orthorhombic Pd4Sc3Sn4 (Immm, no. 71)
functional: r²SCAN
principal EFG component Vzz at the Pd site: -3.21 ×10²¹ V/m²
Pd quadrupolar asymmetry parameter ηQ: 0.09
absolute value of the nuclear quadrupole coupling constant of palladium: 51.3 MHz
max. NQR freq. (Pd): 15.4 MHz

V5Si3N (P63/mcm)
functional: r²SCAN
Im ε_inter at ħω = 0.5 eV: 112
Im ε_inter at ħω = 0.75 eV: 56
Im ε_inter at ħω = 1 eV: 39
Im ε_inter at ħω = 1.25 eV: 31
Im ε_inter at ħω = 1.5 eV: 25
Im ε_inter at ħω = 2 eV: 18

rhombohedral Br8MgMn3 (R-3m, no. 166)
functional: r²SCAN+U+rVV10
principal EFG component Vzz at the Mg site: 0.091 ×10²¹ V/m²
Mg quadrupolar asymmetry parameter ηQ: 0.00
absolute value of the nuclear quadrupole coupling constant of magnesium: 0.439 MHz
max. NQR freq. (Mg): 0.132 MHz
principal EFG component Vzz at the Mn site: 0.37 ×10²¹ V/m²
Mn quadrupolar asymmetry parameter ηQ: 0.25

tetragonal InRu2Ti (P4/mmm, no. 123)
functional: r²SCAN
reflectivity at 450 nm: 55 %
reflectivity at 550 nm: 55 %
reflectivity at 633 nm: 52 %
reflectivity at 650 nm: 51 %

hexagonal AlBaGa (P-6m2, no. 187)
functional: r²SCAN
theoretical band-gap energy: 0.0 eV

tetragonal Ni2PdSc3 (P4/mmm, no. 123)
functional: r²SCAN
remark: metallic, and in good metals electrons carry most of the heat
Wiedemann–Franz electronic thermal conductivity at 300 K: 69 W/(m K)
ratio of bulk to shear moduli (K/G): 2.51
speed of longitudinal sound waves: 5.46 km s⁻¹
S-wave velocity VS: 2.79 km s⁻¹
Debye sound velocity vD: 3.12 km s⁻¹
Debye characteristic temperature: 366 K
minimal lattice thermal conductivity (k_min): 0.95 W/(m K)

GdFeO3-type O3RuSr
functional: r²SCAN
distance between the nearest ruthenium and oxygen atoms: 1.99 Å
distance between the nearest strontium and oxygen atoms: 2.50 Å

Cs2CeNp3O12 (R-3m)
functional: r²SCAN
E above hull: 3 meV per atom
cohesive energy: 5.93 eV atom⁻¹
ρ: 6.30 g/cm³
formation energy E_f calculated with spin–orbit coupling (SOC): -3.065 eV atom⁻¹

monoclinic Ni7Zn3 (C2/m, no. 12)
functional: r²SCAN
magnetic polarization J: 0.26 T
spin polarization at the Fermi level: -41 %

orthorhombic Mg2Zn5 (Ibam, no. 72)
functional: r²SCAN
CIE 1976 lightness: 92
CIELAB a* (+ red, − green): -2
CIELAB b*: 0.00
CIELAB chroma: 2

green phase BaCuEr2O5
functional: r²SCAN
formation energy per atom: -3.0 eV atom⁻¹

rhombohedral LuO2Sc (R-3m, no. 166)
functional: r²SCAN
average volume per atom: 16 A^3/atom